Simulation summary

| Formula | System | Functional | Remark | Si 2p core-level shift (CLS) referenced to the same atom in the defect-free cell [eV] | Si 2p chemical shift due to initial-state effects, relative to the same atom in the defect-free system [eV] | Screening part of the defect-induced Si 2p core-level shift (same atom, with vs. without the defect) [eV] |
|---|---|---|---|---|---|---|
| nitrogen-containing SiO2 on the (001) surface of silicon | Si atom (bonded to 3 Si at 2.37 to 2.41 Å; 0.0 Å from the defect's centre; 1.0 Å into the Si from the interface) at a Si dangling bond (backed by three Si) (charge -1; 1.0 Å into the Si from the interface) in a stack | PBEsol ΔSCF on HSE06 geometries | atoms' shifts narrowly missed their lab check; one small model of the interface; the frozen core made Si's shifts 12% too large in test molecules | -1.29 | -1.04 | -0.25 |